DFT (LDA) run on rock-salt PbS (Fm-3m) finished: lattice constant a = 5.845 Å, density = 7.958 g/cm³, mean distance to the nearest neighbour = 2.923 Å [expt.: a = 5.932 Å (cubic), density 7.58 g/cm³ (galena)]
DFT-PBE run on ordered MgS0.5Se0.5 (P4/mmm), -1.5% uniaxial strain along [110] finished: lowest optical phonon at the zone centre (negative if imaginary) = 97.78 cm⁻¹
optB88-vdW run on Ge2Sb2SnTe6 (R3m) finished: density of states within about 0.4 eV of the Fermi level = 0.261 states/eV per atom
GFN1-xTB (tight binding) run on Ge3Si2 (R3m) finished: volume = 23.3 Å³ per atom